{"formula": "Mg3 N4 Pb1 Sr1", "sg": "P1", "case": "Cm atomic arrangement with 46% mixed pairs", "xc": "PET-MAD-S 1.6+D3(BJ) (machine-learned potential)", "cell volume per atom [A^3/atom]": 14.6}
{"formula": "Co1 Sc1 Zn1", "sg": "Imma", "case": "biaxial ε_∥ = +2%, (100) plane", "xc": "AM05", "density of states within about 0.2 eV of the Fermi energy [states/eV per atom]": 0.681}
{"formula": "Ni1 O3 Sr1", "sg": "P63mc", "case": "biaxial ε_∥ = -2.25%, (11-20) plane", "xc": "PBEsol", "cell volume per atom [A^3/atom]": 11.5}
{"formula": "BaGe3S4", "sg": "Cmmm", "xc": "PBEsol", "compression modulus [GPa]": 63}
{"formula": "C2 Ca1 Co1 Os1", "sg": "I-4m2", "xc": "HSE06", "remark": "without LO-TO splitting", "maximum zone-center phonon frequency (no LO-TO splitting) [cm^-1]": 638}
{"formula": "Ba2CuO2Cl2", "sg": "I4/mmm", "xc": "LDA", "remark": "without LO-TO splitting", "maximum zone-center phonon frequency (no LO-TO splitting) [cm^-1]": 413}
{"formula": "S2 V1", "sg": "P42/mnm", "case": "+1.12% [001]/[110] shear strain", "xc": "rSCAN", "density of states within about 0.2 eV of the Fermi energy [states/eV per atom]": 0.831}
{"formula": "Si1 V5", "sg": "Cmmm", "case": "biaxial ε_∥ = +2%, (001) plane", "xc": "LDA", "density of states within about 0.2 eV of the Fermi energy [states/eV per atom]": 0.989}
{"formula": "O3 Sn1 Zr1", "sg": "Amm2", "case": "biaxial ε_∥ = -0.5%, (010) plane", "xc": "GLLB-SC", "CBM effective mass [m_0]": 0.40}
{"formula": "Ge3 O8 Pb5", "sg": "I4mm", "xc": "PBEsol", "formation energy per atom [eV atom⁻¹]": -1.15}
{"formula": "Ca1 I4 V1", "sg": "P2/m", "xc": "rev-vdW-DF2", "cell volume per atom [A^3/atom]": 35.3}
{"formula": "Co1 Cu3 Ni2 Sn6", "sg": "P3m1", "xc": "MACE-MPA-0 (machine-learned potential)", "formation energy per atom [eV atom⁻¹]": -0.10}